TaNb3As2P2 (space group Cm), +1.6% uniaxial strain along [100]
functional: DFT-PBE
longest Nb–X distance (X = first-shell neighbor): 2.646 angstrom
strain averaged over the two transverse directions: -0.406 %

MoVS4 (space group P-6m2), +1% biaxial strain in the (0001) plane
functional: rev-vdW-DF2
magnetic moment per atom: 0.1 Bohr magnetons per atom

TiO2 (space group P3_121, No. 152), +2% biaxial strain in the (0001) plane, other dimensions held
functional: DFT-PBEsol
calculated energy band gap: 3.2 eV
lab value: unstrained TiO2 (phase not stated): band gap 3.03 eV (0 K)

Nb4SbAsN2 (space group Pc, No. 7)
functional: DFT-PBEsol
mean distance d_avg of the 6 nearest atoms from the N site: 2.310 angstrom